DFT results

When the etch step (*Si)(*SiH)2SiCl + HCl(g) → (*Si)(*SiH)SiCl2 + *SiH2 (HCl breaking the Si-Si chain bond) on H-terminated Si(110) (one H per surface Si atom) (1.25 nm² surface cell) is calculated with r2SCAN+rVV10 (remark: not checked against measurements), the reactant adsorption energy (negative if bound) is -0.20 eV and the E(product) − E(separated reactants) is 0.86 eV. When the reaction O-TaCl4* + NH3 → O-TaCl3(NH2)* + HCl (co-reactant's ligand exchange; following O-H* + TaCl5 → O-TaCl4* + HCl; the grafted Ta is bonded to one O and one OH of the surface) on low-cristobalite SiO2(101) with 4.9 single silanol groups per square nanometre (1.63 nm² surface cell) is calculated with r2SCAN+rVV10 (remark: not checked against measurements), the adsorption energy before reaction (negative if bound) is -1.49 eV, the reaction energy from separated reactants to separated products is 0.49 eV, the energy of the separated products relative to the separated reactants, at the best site found is 0.37 eV, the ΔE_rxn from the separated reactants to the adsorbed products, prior to desorption is 0.04 eV and the E_des of the gaseous product is 0.44 eV.